Computed values

At the r2SCAN level, Er2Be2GeO7 in P-421m shows a mean force-constant self-term for Er of 221 N/m, a mean force-constant self-term for Be of 288 N/m, a mean force-constant self-term for Ge of 650 N/m and a mean force-constant self-term for O of 273 N/m.
At the r2SCAN level, BaPtSn3 in I4mm shows a mean force-constant self-term for Ba of 57 N/m, a mean force-constant self-term for Pt of 125 N/m and a mean force-constant self-term for Sn of 100 N/m.
According to r²SCAN+U, Ni2O(SO4) in C2/m has a mean force-constant self-term for Ni of 213 N/m, a mean force-constant self-term for S of 1207 N/m and a mean force-constant self-term for O of 343 N/m.
At the r²SCAN+rVV10 level, CuZnMnSnSe4 in I-4 shows a mean force-constant self-term for Cu of 66 N/m, a mean force-constant self-term for Zn of 88 N/m, a mean force-constant self-term for Mn of 99 N/m, a mean force-constant self-term for Sn of 115 N/m and a mean force-constant self-term for Se of 107 N/m.
At the r2SCAN level, B20 PtAl in P213 shows a mean force-constant self-term for Pt of 155 N/m and a mean force-constant self-term for Al of 140 N/m.
According to r²SCAN+U, Li2VSiO5 in P4/nmm has a mean force-constant self-term for Li of 53 N/m, a mean force-constant self-term for V of 581 N/m, a mean force-constant self-term for Si of 723 N/m and a mean force-constant self-term for O of 297 N/m.
According to r2SCAN, Zr3Ni4Bi4 in I-42m has a mean force-constant self-term for Zr of 169 N/m, a mean force-constant self-term for Ni of 127 N/m and a mean force-constant self-term for Bi of 155 N/m.
According to r2SCAN, ZnAl2SiO6 in C2/c has a mean force-constant self-term for Zn of 189 N/m, a mean force-constant self-term for Al of 470 N/m, a mean force-constant self-term for Si of 779 N/m and a mean force-constant self-term for O of 341 N/m.